First-principles data

[transition-state theory on ωB97M-V//r2SCAN+rVV10] amorphous HfO₂ with 6.7 OH/nm², reaction O-H* + Hf(NMe2)4 → O-Hf(NMe2)3* + HNMe2 (Hf(NMe2)4 = tetrakis(dimethylamido)hafnium) at a full inhibitor layer of butyltrihydroxysilane (bound by Si(nBu)(OH)3 + OH* → SiC4H11O3* + H2O; 4.2 per nm²), 1.19 nm² supercell, gas pressure 10 Pa (remark: not checked against measurements; from a constrained structure, not a true saddle; one patch of a glass that a learned potential made; other bonds change too; the final products' energy is unknown; the reference layer relaxed to a lower form; with estimated vibrations): log₁₀ of the net reaction rate per surface site (s⁻¹) at 150 °C, side reactions ignored = -63.9, log₁₀ of the net reaction rate per surface site (s⁻¹) at 250 °C, side reactions ignored = -52.8, log₁₀ of the net reaction rate per surface site (s⁻¹) at 350 °C, side reactions ignored = -45.1